| Formula | Case | Method | Chlorine-zirconium distance in the transition-state geometry, for the bond that forms [Å] | Silicon-fluorine distance in the transition-state geometry, for the bond that forms [Å] | r(Si-Cl) at the TS, bond broken [Å] | ν_imag of the transition state (lower bound) [cm-1] |
|---|---|---|---|---|---|---|
| (100) face of β-ZrF4 | ligand transfer F* + SiCl4 → Cl* + SiFCl3, which hands Cl to a top Zr atom (originally bonded to 6 F; already with 1 Cl in place of as many F), 1.54 nm² slab cell | r2SCAN+rVV10 | 2.70 | 1.84 | 2.36 | 69 |